Calculated properties

When gaseous ZrF4(py) (name: tetrafluoro(pyridine)zirconium) is calculated with ωB97X-D3(BJ), the shortest Zr–F bond length (central atom to ligand) is 1.916 Å, the longest Zr–F distance from the central atom to a ligand is 1.927 Å, the Zr-N internuclear distance is 2.427 Å, the smallest F–Zr–F bond angle is 98 °, the maximum F-Zr-F angle is 122 ° and the narrowest F–Zr–N angle is 80 °.
We ran PBE0-D3(BJ) on gaseous ZrF4(C2H4) and found that its shortest Zr–F bond distance between the central atom and a ligand is 1.891 Å, its maximum Zr-F distance between the central atom and its ligands is 1.903 Å, its shortest Zr–C bond distance between the central atom and a ligand is 3.041 Å, its maximum Zr-C distance between the central atom and its ligands is 3.044 Å, its q_IAO of the central Zr is 1.94 e and its Bader charge of the central Zr atom is 2.77 e.
When gaseous ZrF4(OH2)⁺ (doublet, in loosely held pieces, cation of: aquatetrafluorozirconium) is calculated with ωB97X-D3(BJ) (remark: DFT may falsely share the charge between the ion's pieces), the minimum interatomic separation between Zr and F is 1.864 Å and the Zr-O internuclear distance is 4.404 Å.